Calculated properties

compound; space group; system; functional; result
cubic SnNiNb; F-43m; external pressure of 4.5 GPa; MACE-MPA-0 (machine-learned potential); volume per atom 17.5 Å3/atom
PdPb2; I4/mcm; -; DFT (r2SCAN); DOS near E_F (about ±0.2 eV) 0.481 states/eV per atom
tetragonal Zn6ScY; P4/mmm; -; hybrid DFT (HSE06); E_form -0.30 eV atom⁻¹
CdZn4S3Te2; R3m; at 2 GPa; WC; volume per atom 23.4 Å3/atom
monoclinic InNaSe2; C2; constrained to the NaInS2 lattice; DFT-PBEsol; lowest Γ-point phonon frequency excluding acoustic modes (imaginary reported as negative) 26.93 cm^-1
Ti3Rh2Pt; P4/mmm; on the lattice of Sc3Rh2Pt; DFT (LDA); DOS near E_F (about ±0.2 eV) 1.631 states/eV per atom
orthorhombic ZnAuCsTe2; Cmme; -; vdW-DF-cx; E_form -0.53 eV atom⁻¹
monoclinic NiPt3Fe2; C2/m; -; DFT (r2SCAN); lowest Γ-point phonon frequency excluding acoustic modes (imaginary reported as negative) 89.41 cm^-1